N12 predicts that tetragonal CaRuCuSi2 (100) (#119) (6.0 Å thick film) has a vacuum work function of 3.67 eV.
GGA-PBEsol gives rhombohedral V4Mo (0001) (#166) (4.3 Å thick film) a vacuum work function of 3.71 eV.
SG4 predicts that orthorhombic uranium borocarbide (100) (#63) (9.0 Å thick film) has a vacuum work function of 3.32 eV.
r2SCAN meta-GGA gives tetragonal Y2ZrSb3 (001) (#139) (9.0 Å thick film) a vacuum work function of 3.46 eV.
r²SCAN+D3(BJ) predicts that hexagonal Zr4GeC2As (11-20) (#187) (8.4 Å thick film) has a vacuum work function of 3.47 eV.
r2SCAN meta-GGA predicts that the (100) surface of Ag7Cu2 (P-1) (4.8 Å film) (remark: doubtful: a label or description may not fit the structure that was computed) has a vacuum work function of 4.05 eV.
TPSS predicts that the point defect Cr_Pd⁰ in a sheet of CrPd2O6 (cell size N_atoms = 27) (remark: doubtful) has a vacuum work function of 7.18 eV.
HSE06 hybrid DFT gives orthorhombic Ni5Sn (100) (#65) (3.7 Å thick film) (remark: doubtful) a vacuum work function of 4.38 eV.
HSE06 hybrid DFT gives tetragonal Ca3Y (101) (#129) (11.1 Å thick film) a vacuum work function of 2.73 eV.
r2SCAN meta-GGA predicts that hexagonal Y3NiSn5 (10-10) (#189) (13.3 Å thick film) has a vacuum work function of 3.27 eV.
vdW-DF3-opt1 predicts that a nanosheet of PdTaF6 has a vacuum work function of 6.41 eV.
r²SCAN+SOC predicts that hexagonal Sc3Rh2PdGa3 (10-10) (#189) (6.2 Å thick film) has a vacuum work function of 3.57 eV.
DFT-LDA predicts that hexagonal Ta2WN3 (11-20) (#187) (8.7 Å thick film) has a vacuum work function of 4.48 eV.
TM predicts that a film, in (0001) orientation, of Ag3Ga2 (approximately 11 Å thick, with Sn on the outermost Ga sites) (remark: doubtful: the cells may differ in a second way, such as a distortion that only some of them made, so their differences needn't come from the stated change) has a vacuum work function of 4.26 eV.
r²SCAN+SOC predicts that monoclinic Ca3Ga4Al2 (010) (#12) (4.4 Å thick film) has a vacuum work function of 2.64 eV.
GGA-PBEsol gives the (001) surface of MnFe2Co2 (Fmmm) (9.9 Å film) a vacuum work function of 4.99 eV.
HSEsol predicts that trigonal Hf3ZrBi2P2 (11-20) (#156) (3.8 Å thick film) has a vacuum work function of 4.48 eV.
vdW-DF3-opt2 predicts that tetragonal Pt2Pd3Cu (110) (#123) (3.9 Å thick film) has a vacuum work function of 5.59 eV.
MS-PBEl predicts that a film, in (0001) orientation, of Rh2Co (approximately 13 Å thick, {111} in cubic notation, with ruthenium replacing the outermost rhodium) has a vacuum work function of 5.18 eV.
vdW-DF3-opt2 predicts that arsenopyrite-type rhodium diantimonide (001) (6.0 Å thick film) has a vacuum work function of 4.45 eV.
r2SCAN meta-GGA predicts that orthorhombic Pd6NiAl2 (010) (#69) (10.3 Å thick film) has a vacuum work function of 4.73 eV.
SOGGA gives a nanosheet of monoclinic PtNb2S4Se2 (#12) (1 layer thick) a vacuum work function of 5.22 eV.
optB88-vdW gives tetragonal Rh3Cu (100) (#139) (9.3 Å thick film) a vacuum work function of 5.34 eV.
N12 predicts that trigonal MgAu2AgAl2 (10-10) (#164) (3.9 Å thick film) has a vacuum work function of 3.85 eV.